DFT results

r2SCAN on HSE06 geometries predicts that a missing aluminum atom neighboring zirconium on the aluminum site in wurtzite aluminium nitride (charge +1, spin 3/2, about Cs symmetry, nucleus: Al with 4 N at 1.87 to 1.88 Å, 1.88 Å from the atom with the most spin, mean of 2 alike) (remark: the ground state is unsure) has an e²qQ/h of ²⁷Al of 2.71 MHz and a spin density integrated over the atom's Voronoi cell of -0.002 electrons.
HSE06 gives a missing oxygen atom neighboring yttrium on the aluminum site in α-aluminum(III) oxide (charge -1, spin 1/2, about C1 symmetry, nucleus: Al with 5 O at 1.82 to 2.05 Å, 2.7 Å from the atom with the most spin) an e²qQ/h of ²⁷Al of -10.6 MHz, an EFG asymmetry parameter η of 0.21, a spin density integrated over the atom's Voronoi cell of 0.222 electrons, a site-projected net spin of s character (PAW sphere) of 0.049 electrons, a local p-channel spin population (PAW-sphere projection) of 0.053 electrons and an atomic d spin population ρd (PAW sphere) of 0.015 electrons.
r2SCAN on HSE06 geometries predicts that aluminum on the germanium site neighboring aluminum on the germanium site in argutite (germanium(IV) oxide) (charge 0, spin 1, about Cs symmetry, nucleus: Al with 6 O at 1.82 to 1.98 Å, part of the defect, 1.98 Å from the atom with the most spin) has an e²qQ/h of ²⁷Al of 3.54 MHz and a spin density integrated over the atom's Voronoi cell of -0.012 electrons.
DD-PBE0 on HSE06 geometries predicts that phosphorus on the silicon site neighboring aluminum on the silicon site in sinoite (disilicon dinitride oxide) (charge -1, spin 1/2, about C1 symmetry, nucleus: Al with 1 O at 1.78 Å and 3 N at 1.82 to 1.84 Å, part of the defect, 2.9 Å from the atom with the most spin) (remark: this charge is never the stable one) has an e²qQ/h of ²⁷Al of 6.13 MHz and a spin density integrated over the atom's Voronoi cell of 0.001 electrons.